| compound | functional | remark | result |
|---|---|---|---|
| single Ni atom adsorbed on Cu(110) at a biaxial strain of −3% | r²SCAN+rVV10 | - | distance to the nearest Cu atom (at its lowest site) 2.31 Å; height above the clean surface's outermost atom (at its lowest site) 1.05 Å; Bader charge (at its lowest site) -0.09 e; magnitude of its Hirshfeld spin moment (at its lowest site) 0.07 μB |
| single Al adatom on Al(111) with a 3:1 Al:Cu mixed surface layer | r²SCAN+rVV10 | the added element's arrangement is assumed | distance to the nearest Cu atom (at its lowest site) 2.38 Å; height above the clean surface's outermost atom (at its lowest site) 1.29 Å; magnitude of its Hirshfeld spin moment (at its lowest site) 0.00 μB |